Simulation summary

Crystal; System; Theory; Remark; Result
surface reaction AlH(CH3)2Cl* + RuCl3* ⟶ Al(CH3)2Cl* + RuHCl3* on the Al-terminated RuAl(100) slab; -; r²SCAN+rVV10//rev-vdW-DF2; "this method puts whole depositions too far uphill; a bond is so stretched that an adsorbate may be little more than its pieces"; reaction energy at infinite separation of the adsorbed species -0.67 eV
reaction cyclo[C(CHCH3)CHCHCHCHCH]* → cyclo[C(CHCH2)CHCHCHCHCH]* + H* on Ru(0001) precovered with 2.0 CN per nm²; cell cross-section 1.02 nm^2; optB88-vdW//rev-vdW-DF2; not checked against measurements; reaction energy at infinite separation of the adsorbed species -0.18 eV
scission of surface-bound C2H5 into surface-bound CH3 and CH2 on Co(0001); -; rev-vdW-DF2; not checked against measurements; reaction energy at infinite separation of the adsorbed species 0.04 eV
TiN(111) capped by 1 ML O in the next-layer N positions, with one in three O bearing H; "reaction Ru(tmm)(CO)3 → Ru(tmm)(CO)2* + CO (Ru(tmm)(CO)3 = tricarbonyl(trimethylenemethane)ruthenium) at a full inhibitor layer of trimethoxy(propyl)silane (bound by Si(nPr)(OMe)3 + H* → SiC5H13O2* + CH4O; 1.8 per nm²), less one molecule per cell,, simulation cell cross-section 1.62 nm²"; r²SCAN+rVV10; "not checked against measurements; other bonds change too"; "E(adsorbed products) − E(separated reactants) 0.24 eV; reaction energy between isolated reactants and isolated products 0.50 eV"